Computed values

| Crystal | Symmetry | Case | Method | Remark | Result |
|---|---|---|---|---|---|
| AlN(0001) surface with three F atoms per four surface Al atoms | - | surface Al atom (bonded to F and 3 N; 1.7 Å below the adsorbate-free surface's top heavy atom) beside intact adsorbed SiH4, coverage 1.00 per nm² | PBEsol ΔSCF on r²SCAN+rVV10 geometries | its lab check passed, but had no case like this; the slab has an unscreened polarization field; the slab's own field lowers the top's lines by roughly 0.55 eV against the substrate's; its calibration, in a metal, may not carry over; a bond of the surface opens | Al 2p3/2 binding energy (referenced to the vacuum level of the adsorbate-free surface, calibrated to one measured line) 79.56 eV |
| amorphous Si2N2O with 1.7 NH2, 3.4 OH and 3.4 NH per nm² | - | etch step (*N)(*O)2Si(NH2) + HF(g) → (*N)(*O)SiF(NH2) + *OH (HF breaking the Si-O back bond, with a neighbouring group of the surface as the proton's relay), at the Si that starts bonded to O at 1.63, O at 1.64, N at 1.71 and N at 1.72 Å, whose 1.63 Å bond breaks, 1.18 nm² cell | r²SCAN+rVV10 | its edge-sharing tetrahedra may be unusually reactive; one patch of a glass that a learned potential made; one site of one small amorphous model; the surface is metastable, as it has a lower form | zero-point term in the energy of reaction, referenced to the separated reactants 0.11 eV |
| N vacancy near the interface of Al<sub>0.5</sub>Ga<sub>0.5</sub>N strained in-plane to the GaN(0001) lattice | - | 1.5 Å into the Al0.5Ga0.5N from interface 2, the N face, (000-1), of GaN against Al0.5Ga0.5N, at a site bonded to 2 Al + 2 Ga | HSE06 | one site in one model; a metastable level; this method missed its lab check | trap energy E<sub>T</sub> − E<sub>v</sub> in GaN band-edge reference, vertical transition +3 → +2 1.56 eV; Franck-Condon relaxation energy in charge state +2 after the vertical transition from +3 1.07 eV; trap energy E<sub>T</sub> − E<sub>v</sub> in GaN band-edge reference, vertical transition +2 → +3 -0.50 eV; Franck-Condon relaxation energy in charge state +3 after the vertical transition from +2 0.98 eV; ΔQ (+3/+2) 3.7 amu^½ Å |
| corundum (aluminium oxide) | - | Mg replacing Al complexed with C replacing Al, charge +1, spin 1/2, about C1 symmetry, nucleus: O with 2 Al at 1.82 to 1.91 Å and 1 Mg at 1.96 Å, with the most spin | HSE06 | - | isotropic ¹⁷O HFCC -47.4 MHz; ¹⁷O anisotropic hfi parameter (A∥ − a)/2 -125 MHz; quadrupolar coupling constant χ of oxygen-17 -14.1 MHz; EFG asymmetry parameter η 0.07; net spin within the atom's Voronoi cell 0.813 electrons; site-projected net spin of s character (PAW sphere) 0.012 electrons |
| cubic cadmium(II) telluride | #216 | in shear on (001) along [100], other stresses relaxed | r²SCAN | on a coarse k-mesh that may miss the band edges | E<sub>g</sub> at the highest stress reached with r2SCAN 0.06 eV |
| a-SiO<sub>2</sub> with 1.4 free OH/nm² | - | one impact of a neutral 25 eV O atom, incident along the normal, aimed at a point 0.1 Å from the highest Si atom, on a line that passes 1.28 Å from O at the top and 1.96 Å from H 0.1 Å above the top, slab at 0 K, at the moment of the greatest force on the projectile | r²SCAN molecular dynamics | the total energy wasn't well conserved; one trajectory, not a mean; a learned potential made the glass | kinetic energy carried by the projectile 3.63 eV |
| reaction Al(CH3)2(Cp)* → Al(CH3)(Cp)* + CH3* on Al/Cu-terminated θ-CuAl2(101) | - | - | rev-vdW-DF2 | this method puts whole depositions too far uphill | reaction energy relative to isolated adsorbed species, without coadsorbate interactions -0.08 eV |
| wurtzite beryllium monoxide | #186 | F replacing O, net spin 1 μB at charge -2 and 0 μB at charge -3, in a metastable form at charge -3 | HISS | one charge is never the lowest (negative U) | ΔQ (-2/-3) 2.86 amu^½ Å; largest atom displacement on changing charge state, -2/-3 0.47 Å |
| Sr<sub>4</sub>Ti<sub>3</sub>O<sub>10</sub> in the Ruddlesden-Popper structure with 4 substitutional Pb on the Sr sublattice per 2-formula-unit cell | - | lowest arrangement found, stress-free, space group P1, the ideal Ruddlesden-Popper cell's axes a ≤ b | r²SCAN+rVV10 | not checked against measurements; its symmetry isn't settled | lattice constant a 3.892 Å; cell length b 3.988 Å; c-axis lattice constant 28.190 Å; volume per formula unit 218.07 Å³; average bond angle at anions shared by neighboring octahedra 173.2 deg; maximum absolute deviation of the lattice angles α, β, γ from 90° 4.5 deg |
| amorphous InGaZnO_x (In/Ga/Zn molar ratio 1/4/1) | - | O atom (bonded to 1 In and 3 Ga; 3.99 Å from the defect) at interstitial H (charge -1; as a hydroxyl; nearest metals Zn at 2.4 Å, Ga at 2.5 Å, Zn at 2.6 Å, Ga at 2.6 Å and In at 3.1 Å) | r²SCAN | not checked against measurements; a learned potential made the glass; metals trap two of the electrons, and in HSE06 such forms are almost never as stable as charge +1; includes a lasting rearrangement of the glass; without the cell's charged background, about 0.2 eV higher per unit of positive charge; with the core hole its sign may differ | O 1s BE shift (initial state only) vs. mean O BE of the defect-free film -0.16 eV; initial-state O 1s core-level binding energy shift relative to the same atom in the defect-free structure 0.07 eV |
| HfZrO4 | Pc | Al on Zr's site, polar orthorhombic phase, Hf and Zr in alternate (001) planes, charge -1, C1 symmetry | RPBE at r²SCAN's lattice | - | average Al–O bond length (3 bonds of the defect Al, 96-site supercell, single k-point) 1.939 Å |
| the reaction CH3CH2I* → CH2CH2I* + H* on Mo(110) precovered with 10.7 F per nm² | - | 1.12 nm² cell | harmonic transition-state theory on r²SCAN+rVV10//rev-vdW-DF2 | the same calculation in rev-vdW-DF2 missed its lab check on clean surfaces' barriers; the layer rearranges into a higher form than its reference, and a lower one may exist; an adsorbed state may be short-lived; the layer has a lower arrangement that the search missed; the barrier may be too high, as the path starts above the reactants' lowest state | base-10 logarithm of the per-site reverse rate constant in s⁻¹ at 300 °C and unit coverages 4.3 |
| interstitial oxygen close to the interface of a-HfO<sub>2</sub> on 1L MoS<sub>2</sub> | - | 5.5 Å into the amorphous HfO2 from interface 1, bonded to 1 Hf + 1 O at charge +1, bonded to 3 Hf at charge -2 | TASK | one site in one model; the glass itself may hold the carrier; includes a wider rearrangement of the stack; the defect moves or rebonds away from this site; its depth differs with its charge; the same calculation in HSE06 missed its lab check | ε(0/-2) − E<sub>VBM</sub> (monolayer MoS<sub>2</sub>) 0.69 eV |
| amorphous organosilica (SiCOH) with a quarter of its siloxane linkages replaced by Si-CH<sub>2</sub>-Si (represented by Si<sub>32</sub>C<sub>16</sub>O<sub>48</sub>H<sub>32</sub>) | - | reaction Si-O + CH3OH → Si-OCH3 + H-O of one molecule with one Si-O bond, mean over 3 typical bonds | r²SCAN on r²SCAN+rVV10 geometries | the same calculation in r2SCAN+rVV10 missed its lab check on reaction energies; the glass is a bond-switching model | reaction energy relative to the gas-phase molecule and the pristine glass (negative = exothermic) 1.45 eV |
| H<sub>2</sub>O* dissociation into OH* + H* on the Rh(111) surface at an acac coverage of 1.9 nm⁻² | - | 1.57 nm² cell, acac: acetylacetonate | harmonic transition-state theory on r²SCAN+rVV10//rev-vdW-DF2 | the same calculation in rev-vdW-DF2 missed its lab check on clean surfaces' barriers; the slab's lower magnetic state isn't used | log10(k<sub>f</sub>/s⁻¹) at 200 °C 3.4; log10(k<sub>f</sub>/s⁻¹) at 300 °C 5.1; log10(k<sub>f</sub>/s⁻¹) at 400 °C 6.3; base-10 logarithm of the per-site reverse rate constant in s⁻¹ at 300 °C and unit coverages 5.8 |
| wurtzite ZnO(0001) with a bridging hydroxyl coverage of 5.6 OH/nm² | - | reaction OH* + EtOH → OEt* + H2O (surface group's replacement), 1.08 nm² cell | rev-vdW-DF2//r²SCAN+rVV10 | not checked against measurements; the polar slab has an unscreened field; the product isn't quite the equation's | overall reaction energy, from separated reactants to separated products -0.11 eV; reaction energy from separated reactants to adsorbed products, before desorption -1.10 eV; energy cost of desorbing the gaseous product from the surface 0.99 eV |